DFT results

DFT-LDA run on antifluorite Li2S finished: Poisson's ratio (Hill average) = 0.189, longitudinal speed of sound in a polycrystal = 7.327 km/s, transverse speed of sound in a polycrystal = 4.536 km/s, elastic Debye temperature = 611.7 K
DFT-LDA run on Cd2Zn2S3Se in Cmm2, uniaxially strained by +1.2% along [010] finished: energy relative to the unstrained cell = 0.633 meV/atom, uniaxial stress, positive in tension = 0.823 GPa
r2SCAN meta-GGA run on Ba2HfO4 in I4/mmm finished: lowest optical phonon at the zone centre (negative if imaginary) = 86.25 cm⁻¹, mean electronic relative permittivity = 4.070, long-wavelength refractive index (mean over directions) = 2.017, birefringence (extraordinary less ordinary index) = 0.026
DFT (PBEsol) run on RuTiAl in I4mm, [110], [001] shear strain component = +2.25% finished: density of states within about 0.2 eV of the Fermi level = 1.052 states/eV per atom, mean Fermi velocity = 1.883 10⁵ m/s, spin polarisation near the Fermi level = -5.13 %, largest spin moment on one atom = 0.346 μB, energy relative to the unstrained cell = 2.282 meV/atom, shear stress = 2.123 GPa